Crystal & Symmetry & System & Method & Surface energy per unit area [J/m^2] \\
\hline
ZrTaC & C2/m & (100) surface & r2SCAN meta-GGA & 2.2 \\
Zr6CoGa2 (10-10) & P-62m, hexagonal & - & r2SCAN meta-GGA & 1.8 \\